First-principles data

DFT (r2SCAN) gives Ti at the Cu Σ3 (111)[1-10] symmetric tilt GB (fcc) (one solute atom per 0.66 nm²) (remark: only its sign was checked against measurements) a Rice-Wang change in work of separation per solute atom, solute at its most stable site on either fracture surface (negative if embrittling) of -0.05 eV and a ΔW_sep (solute at its lowest-energy fracture-surface site) of -0.01 J/m2.